DFT results

* Zn5S4Se (R3m): r²SCAN hole conductivity effective mass (directional harmonic mean) 0.433 m_0
* GdGaAl2O6 (Cm): PBEsol hole conductivity effective mass (directional harmonic mean) 1.881 m_0, largest on-site spin moment 6.675 μB
* NaLaZr2O6 (P4/mmm): r²SCAN (remark: doubtful) hole conductivity effective mass (directional harmonic mean) 1.448 m_0
* LaYO3 (P-3m1), biaxially strained by +3% in the (0001) plane, cell otherwise fixed: PBEsol (remark: doubtful) hole conductivity effective mass (directional harmonic mean) 1.070 m_0
* Zn2InGaO5 (P6_3/mmc), +1.5% (0001) biaxial strain: PBE (remark: doubtful) hole conductivity effective mass (directional harmonic mean) 2.977 m_0
* Pb2HfSnO6 (P4mm): PBE hole conductivity effective mass (directional harmonic mean) 0.727 m_0
* ordered W0.25Mo0.75S2 (Pmm2), +2.4% (001) biaxial strain: PBE+D3(BJ) hole conductivity effective mass (directional harmonic mean) 0.754 m_0, elastic strain energy 8.107 meV/atom, mean biaxial stress (tension positive) 3.131 GPa
* HfSi5C6 (P3m1): GLLB-SC hole conductivity effective mass (directional harmonic mean) 0.717 m_0
* Mg2SbI (R3m): PBE+D3(BJ) hole conductivity effective mass (directional harmonic mean) 0.287 m_0, arithmetic mean of the Voigt and Reuss shear moduli 8.79 GPa, VRH Young's modulus 23.34 GPa, C11 50.17 GPa, C12 30.07 GPa
* LiSbF2Br2 (Pmn21): PBE+D3(BJ) hole conductivity effective mass (directional harmonic mean) 1.372 m_0
* ordered Mg0.25Zn0.75O (Pmm2): PBE+U (remark: doubtful) hole conductivity effective mass (directional harmonic mean) 0.740 m_0
* AsI3 (R-3), -1% axial strain in the [1-100] direction: rev-vdW-DF2 (remark: doubtful) hole conductivity effective mass (directional harmonic mean) 0.841 m_0
* Cs2HgBr4 (P2_1), at the lattice parameters of Cs2HgI4: LDA hole conductivity effective mass (directional harmonic mean) 1.263 m_0
* Tl2ZnBr4 (P21): PBE hole conductivity effective mass (directional harmonic mean) 2.418 m_0
* BaSrTi2O6 (R3m): optB88-vdW hole conductivity effective mass (directional harmonic mean) 1.374 m_0
* Pb6SeS2Te3 (P31m): PBE hole conductivity effective mass (directional harmonic mean) 0.527 m_0
* Bi3SbS6 (R3m): PBE+D3 hole conductivity effective mass (directional harmonic mean) 0.325 m_0
* ordered Sn0.25Si0.75O2 (C2/m): LDA hole conductivity effective mass (directional harmonic mean) 1.287 m_0
* AlInGa2O6 (R3): LDA (remark: doubtful) hole conductivity effective mass (directional harmonic mean) 1.610 m_0
* HfGeTi2O8 (Pmm2), +2.25% shear strain between [010] and [001]: GLLB-SC (remark: doubtful) hole conductivity effective mass (directional harmonic mean) 2.728 m_0
* ScYO3 (R3c), -2.25% axial strain in the [0001] direction: PBEsol hole conductivity effective mass (directional harmonic mean) 1.303 m_0, elastic strain energy 3.101 meV/atom, uniaxial stress σ (positive in tension) -3.322 GPa
* MgZn2Te3 (P-4m2), +6.75% shear deformation between [100] and [001]: PBE hole conductivity effective mass (directional harmonic mean) 0.281 m_0
* beta-BiI, +0.5% axial strain in the [100] direction: PBE+D3(BJ) hole conductivity effective mass (directional harmonic mean) 0.644 m_0, elastic strain energy 0.041 meV/atom, uniaxial stress σ (positive in tension) 0.070 GPa
* W2MoO9 (Cmmm), +2% (001) biaxial strain: rSCAN (remark: doubtful) hole conductivity effective mass (directional harmonic mean) 1.926 m_0